Simulation summary

Crystal & System & Theory & Remark & Result \\
\hline
wurtzite gallium mononitride & tungsten interstitial migration, path: the lowest for long-range travel within one plane, charge +2 & PBEsol & a rival form or path lies close; the supercell may bias an open shell's anisotropy; not checked against measurements & ΔP$_{min}$, lowest principal value of the transition-state elastic dipole tensor less the orientational average of the ground-state one (P > 0 for expansion) -8.8 eV; intermediate principal component of the activation elastic dipole, saddle point minus orientation-averaged ground state (positive if it expands the crystal) 3.0 eV; maximum eigenvalue of the elastic dipole difference P$_{saddle}$ − ⟨P$_{gs}$⟩, with ⟨ ⟩ the average over orientations (positive = expansive) 7.8 eV \\
[Ru(H$_{2}$O)$_{6}$]³⁺(aq) + Br⁻(aq) ⇌ [RuBr(H$_{2}$O)$_{5}$]²⁺(aq) + H$_{2}$O & - & LC-ωPBE-D3(BJ)/SMD//B3LYP-D4 with no outer waters & the same calculation in ωB97M-V/SMD missed its lab check; the method's mean absolute error on like measurements is 8.8 log units & common logarithm of the equilibrium binding constant at 25 °C 12.3 \\
decomposition of adsorbed CHC(O)O to adsorbed CO$_{2}$ and adsorbed CH on the Rh(111) surface & - & r2SCAN+rVV10//rev-vdW-DF2 & the same calculation in rev-vdW-DF2 missed its lab check; the slab's lower magnetic state isn't used & activation barrier relative to the adsorbed reactant 0.36 eV \\
isolated B⁰–Zr⁰ atom pair & lowest electronic state found, spin-unrestricted & scalar-relativistic r2SCAN & - & net number of unpaired electrons at 0.125 Å 3; net number of unpaired electrons at 0.15 Å 3; net number of unpaired electrons at 0.2 Å 3; net number of unpaired electrons at 0.25 Å 3; net number of unpaired electrons at 0.3 Å 3; net number of unpaired electrons at 0.35 Å 3 \\
near-surface diffusion of atomic O into the Ta(110) slab & 1.6 O atoms/nm², from its most stable site up to 2.15 Å deep to that 2.15 to 4.3 Å deep & RPBE on rescaled rev-vdW-DF2 geometries & - & zero-point-exclusive overall barrier height 0.76 eV \\
amorphous Si$_{3}$N$_{4}$ surface with 4.3 NH$_{2}$ nm⁻² and 4.3 NH nm⁻² & reaction N-H* + HfCp(OMe)3 → N-Hf(C5H5)(OMe)2* + MeOH (HfCp(OMe)3 = (cyclopentadienyl)trimethoxohafnium) at a full inhibitor layer of acetylacetone (enol) (bound by Hacac + NH2* → C5H7O2* + NH3; 3.4 per nm²), less one molecule per cell,, 1.16 nm² cell, gas at 10 Pa & transition-state theory on HSE06-D3(BJ)//r2SCAN+rVV10 & not checked against measurements; its edge-sharing tetrahedra may be unusually reactive; one patch of a glass that a learned potential made; the slab has a lower form; with estimated vibrations & Arrhenius activation energy for reaction from the adsorbed state (250 °C) 1.80 eV; lg(k/s⁻¹) for the reaction starting from the adsorbed state, 250 °C -4.3; log10 of the back-reaction rate constant in s⁻¹ at 250 °C 8.2; log10 of the reaction probability per surface collision at 250 °C -20.8 \\
SiMe3(OH) adsorbed on Si(111), with one H on each top Si atom & coverage 0.87 per nm², intact & HSE06-D3//r2SCAN+rVV10 & not checked against measurements & adsorption energy E$_{ads}$ (negative = exothermic) -0.37 eV \\
amorphous InGaZnO$_{4}$ & O atom (neighbours Ga at 1.89 Å (which has 4 O), Ga at 2.04 Å (5 O), Zn at 2.08 Å (4 O), Zn at 2.16 Å (4 O); 3.71 Å from the defect) at an O vacancy (charge +2; the missing O was bonded to 1 Ga and 2 Zn; nearest metals Zn at 2.3 Å, Zn at 3.0 Å, Ga at 3.4 Å, Zn at 3.5 Å and Ga at 3.6 Å) & LAK with a full core hole on r2SCAN geometries & such values missed their lab check; a learned potential made the glass; includes a lasting rearrangement of the glass & oxygen K-edge absorption threshold shift ΔE relative to the same atom in the absence of the defect 0.08 eV; E$_{centroid}$(with defect) − E$_{centroid}$(without defect) for the same atom's O K-edge absorption 0.04 eV \\
[FeF$_{2}$(OH)(H$_{2}$O)$_{3}$] dissolved in water & distorted octahedral, sextet & B3LYP-D4/C-PCM with no outer waters & - & bond distance d(O–H) for the H with the most positive atomic charge 0.972 angstrom; zero-point energy 234.1 kJ/mol; coordination number of Fe 6 \\
gaseous WCl5(OH2)⁻ & triplet, anion of: aquapentachlorotungsten & ωB97X-D3(BJ) & - & maximum Hirshfeld atomic spin population for Cl 0.12; Hirshfeld spin population on the aqua ligand 0.02 \\
aqueous [MoF(OH)(H2O)4]⁺ & octahedral, quartet & ωB97M-V/SMD//B3LYP-D4 with 12 explicit outer waters & - & combined IAO charge of all outer-sphere H2O molecules 0.41 e \\
gaseous Sn(OAc)2⁻ & doublet, rearranged, anion of: bis(acetato)tin & ωB97X-D3(BJ) & - & net Hirshfeld charge on the Sn atom 0.06 e; integrated spin density on the Sn atom (Hirshfeld partitioning) 0.88 \\